Calculated properties

r²SCANh gives GaHgLaO₆Ti (Pc, monoclinic) an average volume per atom of 11.5 Å³/atom.
r²SCANh gives Cu2ZnSiTe2S2 (C2) an average volume per atom of 21.9 Å³/atom.
r²SCAN predicts that WMn2P12 (C2/c) has a static dielectric constant κ of 26.1.
HSE06 predicts that CdSeTe (P2₁3, cubic) has a theoretical direct gap E_g^dir of 1.42 eV.
r²SCAN predicts that GaSbO4 (I41md) has a ΔE_f of -1.80 eV per atom.
r²SCAN+U gives BeO₄W (I4₁/amd, tetragonal) (temperature: 300) a lattice thermal conductivity along the most conductive direction at 300 K (BTE, r2SCAN+U) of 24.27 W m⁻¹ K⁻¹, an orientation-averaged κ_ph at 300 K with all elements monoisotopic (Boltzmann transport, r2SCAN with a Hubbard U correction) of 23.07 W m⁻¹ K⁻¹, a four-phonon contribution to the total scattering rate of heat-carrying phonons at 300 K (BTE, r2SCAN+U) of 2.0 %, a r2SCAN+U BTE phonon MFP at 50% thermal conductivity accumulation at 300 K of 89.8 nm, a r2SCAN+U phonon thermal conductivity in the a direction at 300 K from Boltzmann transport theory of 24.27 W m⁻¹ K⁻¹ and a r2SCAN+U phonon thermal conductivity in the b direction at 300 K from the Boltzmann transport equation of 24.27 W m⁻¹ K⁻¹.
r²SCAN+rVV10 predicts that GeIr₂Te₃ (P2₁, monoclinic) has a calculated density of 11.04 g/cm^3, an energy relative to competing phases of 26 meV per atom and a cohesion energy of 4.83 eV per atom.
r²SCANh gives pyrochlore O₇Pb₂Ta₂ a high-frequency dielectric constant ε_∞ of 5.78, a frequency of the lowest Γ-point optical mode of -129 cm⁻¹ and a highest zone-centre vibrational frequency including the LO shift of 860 cm⁻¹.
r²SCAN gives Sr3ZnSi2O8 (C2/c) a bulk modulus B of 113 GPa.
r²SCAN gives Lu2IBr5 (F222) a fully quasi-harmonic mean linear thermal expansivity at T = 300 K computed with r2SCAN of 21.8 ppm/K and a proportion of the positive part of the thermal expansion coefficient α at 300 K cancelled by phonons with Grüneisen parameter γ < 0, from the r2SCAN functional of 2 %.
r²SCAN predicts that AlN₃OSi₂ (P6₃/m, hexagonal) (temperature: 300, grain: 20) has a κ_L,c(300 K) from DFT (r2SCAN) + phonon BTE of 144.62 W m⁻¹ K⁻¹.
r²SCAN gives Na₄RuSi (P4/nmm, tetragonal) an intermediate-to-maximum principal plasma frequency ratio of 1, a solar absorptivity of a planar surface of 30 %, a T_vis (daylight, 10 nm thick film) of 70 %, a plasmonic FOM (−Re ε/Im ε) at 633 nm of 2.02, a reflectance R at λ = 633 nm of 70 % and a reflectance contrast between polarisations at 633 nm of 13 points.
a learned potential, harmonic, on a structure that the potential relaxed and DFT didn't predicts that ordered Na₁.₅Li₀.₅Mg₂AlP₃O₁₂ (Cc, monoclinic) (element: Mg) has a lowest Γ-point optical phonon frequency from a machine-learned potential (negative if imaginary) of 52 cm⁻¹, a highest zone-centre mode wavenumber from an ML force field neglecting LO/TO splitting of 1200 cm⁻¹, a MLIP-predicted frequency of the softest cell-doubling mode (negative for an unstable mode) of 41 cm⁻¹, a frequency of the most unstable phonon mode with a machine-learned interatomic potential (negative, or 0 if all modes are stable) of 0 cm⁻¹, a highest phonon frequency from a machine-learned interatomic potential of 1222 cm⁻¹ and an average vibrational frequency calculated with a machine-learned force field of 502 cm⁻¹.
HSE06 predicts that Ba₂LaO₆Ta (P2₁/c, monoclinic) has a theoretical direct gap E_g^dir of 5.21 eV, a theoretical energy gap including spin-orbit interaction of 5.10 eV, a calculated density of 7.13 g/cm^3 and an energy relative to competing phases of -14 meV per atom.
PBEsol with the coupling to phonons predicts that ScTi4N5 (I4/mmm) has an electronic specific heat coefficient γ of 14.81 mJ/(mol K²).
PBEsol gives AuCdZn2 (Cmcm) an elastic shear modulus of 28 GPa and a tensile modulus of 77 GPa.